Calculated properties

compound & space group & case & theory & remark & result \\
\hline
TiRhCu & C2/c & - & DFT-r2SCAN & - & min. optical phonon freq. at Γ (imag. as negative) 62.99 1/cm \\
Al3Ga2Sb2As3 & Cm & -0.5% biaxial strain in the (001) plane & HISS & - & atomic volume 25 Å3/atom \\
RbLi2BiBr3Cl3 & P1 & +0.5% biaxial strain in the (100) plane & DFT-PBEsol & - & min. optical phonon freq. at Γ (imag. as negative) 37.68 1/cm; relative permittivity εr (electronic contribution, averaged over directions) 3.155; long-wavelength refractive index n∞ averaged over polarisation directions 1.776 \\
ilmenite-type MgSnO3 & R-3 & - & SevenNet-l3i5 (machine-learned potential) & - & atomic volume 12 Å3/atom \\
Nb8Ag & I4/mmm & - & DFT-PBEsol & - & elastic constant C33 259.3 GPa; elastic constant C44 48.52 GPa; νH 0.386; isotropic aggregate VP 5.145 km/s; polycrystalline shear wave velocity 2.215 km/s; Debye temperature (elastic) 287.0 K \\
Hf2PtH2 & I4/mmm & - & DFT-HSE06 & - & bulk modulus B 168 GPa \\
pyroxene-type BiGaO3 & - & - & MACE-MPA-0+D3(BJ) (machine-learned potential) & - & atomic volume 14 Å3/atom \\
Li3PSe4 & P-43m & - & DFT (LDA) & - & static dielectric constant ε0 4 \\
Zr2SSeTe2 & R3m & - & r2SCAN+rVV10 & doubtful: it includes the strain energy of another functional's geometry & ΔHf -1.2 eV atom⁻¹ \\
MgHgS2 & R-3m & - & QSGW & - & computed minimum direct band gap 4.035 eV \\
ScAu2NiB & P4/mmm & - & DFT-HSE06 & - & DOS near EF (about ±0.2 eV) 0.378 states/eV per atom \\
Sr3W2O9 & R-3m & - & DFT-PBEsol & - & GH 66.07 GPa; polycrystalline Young's modulus (Hill) 167.9 GPa; elastic constant C11 239.2 GPa; elastic constant C12 77.87 GPa; elastic constant C13 69.36 GPa \\
LiTe2S & Cm & - & DFT-HSE06 & - & atomic volume 26 Å3/atom \\
L12 Pt3Sn & Pm-3m & +0.5% biaxial strain in the (111) plane & DFT-r2SCAN & - & DOS near EF (about ±0.2 eV) 0.293 states/eV per atom; average Fermi velocity 3.181 10⁵ m/s; E_strain 0.811 meV per atom; average in-plane stress (tensile positive) 1.551 GPa \\
In2AlP2As & P3m1 & -4.5% biaxial strain in the (0001) plane & DFT-r2SCAN & - & unit-cell edge length a 3.937 angstrom; cell parameter along the c axis 10.35 angstrom; mass density 4.705 g cm⁻³; mean nearest-neighbour distance 2.428 angstrom; minimum first-shell distance around In 2.483 angstrom; longest In–neighbour distance in the first coordination sphere 2.624 angstrom \\
Ag2Sb2O7 & C2/m & - & DFT-r2SCAN & - & mass density 5.847 g cm⁻³; mean nearest-neighbour distance 1.956 angstrom; unit-cell edge length a 6.663 angstrom; cell parameter along the c axis 5.574 angstrom; lattice angle β of the conventional cell 92.71 °; ⟨dNN⟩ (Sb site, 4-fold coordination) 1.921 angstrom \\
TiCuGa2 & P4/mmm & - & DFT-HSE06 & - & ΔHf -0.4 eV atom⁻¹ \\
Y3ZnNiCuAl3 & P-6 & - & DFT-r2SCAN & - & atomic volume 19 Å3/atom \\
NiZrF6 & Fm-3m & -1.5% biaxial strain in the (001) plane & DFT-HSE06 & - & mass density 3.487 g cm⁻³; mean nearest-neighbour distance 1.976 angstrom; minimum first-shell distance around Zr 1.989 angstrom; longest Zr–neighbour distance in the first coordination sphere 2.007 angstrom; out-of-plane strain ε⊥ for the (001) orientation 0.432 % \\
Al3BN3P & P3m1 & on the lattice of Ga3BN3P & r2SCANh & - & computed bandgap energy 2.1 eV \\
TiNb2Si2C5 & R3m & on the lattice of HfNb2Si2C5 & DFT-HSE06 & - & DOS near EF (about ±0.2 eV) 0.284 states/eV per atom \\
ZnHg3S4 & P-43m & - & PET-OMat-S (machine-learned potential) & - & formation energy referenced to the F-43m phases of ZnS and HgS 11.96 meV per atom \\
GaAl4N5 & Immm & at 3 GPa & DFT-HSE06 & - & computed bandgap energy 4.6 eV \\
Ti5Rh3 & Im-3m & - & r2SCAN+rVV10 & - & computed bandgap energy 0.0 eV \\
BeZnS2 & I-42d & - & vdW-DF-cx & doubtful: it includes the strain energy of another functional's geometry & ΔHf -1.0 eV atom⁻¹ \\
rock-salt SrO & Fm-3m & -1.2% biaxial strain in the (110) plane & DFT-r2SCAN & - & E_strain 3.269 meV per atom; average in-plane stress (tensile positive) -2.380 GPa \\
ZnS & P3m1 & - & DFT-r2SCAN & - & min. optical phonon freq. at Γ (imag. as negative) 33.87 1/cm \\
Rb3RhH6 & Fm-3m & -1.6% uniaxial strain along [110] & MACE-MPA-0 (machine-learned potential) & - & E_strain 0.421 meV per atom; stress along the uniaxial loading direction (positive for tension) -0.531 GPa \\
BaMgBiF & P4/nmm & -2% biaxial strain in the (001) plane & r2SCAN+D3(BJ) & - & atomic volume 26 Å3/atom \\
Ca2Pt2Cd & Immm & - & BEEF-vdW & - & DOS near EF (about ±0.2 eV) 0.418 states/eV per atom \\
ZnInGaZrN4 & Pm & - & DFT-PBEsol & - & hole effective mass mh* harmonically averaged over directions 0.315 m_0; GH 52.44 GPa; polycrystalline Young's modulus (Hill) 140.8 GPa; νH 0.342; isotropic aggregate VP 5.969 km/s \\
YRu2Ga2C & P4/mmm & - & PET-OMat-S (machine-learned potential) & - & GH 90.90 GPa; polycrystalline Young's modulus (Hill) 228.4 GPa; elastic constant C11 343.5 GPa; elastic constant C12 101.1 GPa; elastic constant C13 82.09 GPa; elastic constant C33 223.3 GPa \\